Formula, Space group, Functional, Result
K2ClF6, C2/m, r2SCAN shifted to the HSE06 gap, α at 589 nm (direct transitions only) 3.8 per μm; limiting efficiency of a 0.5-micrometre-thick solar cell based on the direct absorption spectrum 15.7 %
potassium rhodium iridium selenide (K3Rh2IrSe6), C2/m, r2SCAN shifted to the HSE06 gap, α at 589 nm (direct transitions only) 4.1 per μm
Na2PdSe2, Immm, r2SCAN shifted to the HSE06 gap, α at 589 nm (direct transitions only) 12 per μm
barium titanium oxide (Ba2Ti6O13), C2/m, r2SCAN+U shifted to the HSE06 gap, α at 589 nm (direct transitions only) 9.8 per μm; limiting efficiency of a 0.5-micrometre-thick solar cell based on the direct absorption spectrum 29.5 %
BiFeIO6, P-31c, r2SCAN shifted to the HSE06 gap, α at 589 nm (direct transitions only) 14 per μm
calcium bismuth oxide (CaBiO3), C2/m, r2SCAN shifted to the HSE06 gap, α at 589 nm (direct transitions only) 6.5 per μm
CaV4O4(PO4)4, P-1, r2SCAN+U shifted to the HSE06 gap, α at 589 nm (direct transitions only) 6.3 per μm
Os2NBr8, C2/m, r2SCAN+rVV10 shifted to the HSE06 gap, α at 589 nm (direct transitions only) 27 per μm
SiTe, C2, r2SCAN+rVV10 shifted to the HSE06 gap, α at 589 nm (direct transitions only) 15 per μm
CrO(SeO4), P-1, r2SCAN shifted to the HSE06 gap, α at 589 nm (direct transitions only) 20 per μm
LiFe(AsO4)(CO3), P1, r2SCAN+U shifted to the HSE06 gap, α at 589 nm (direct transitions only) 3.1 per μm
ordered ZrI1.5Cl1.5, Amm2, r2SCAN+rVV10 shifted to the HSE06 gap, α at 589 nm (direct transitions only) 14 per μm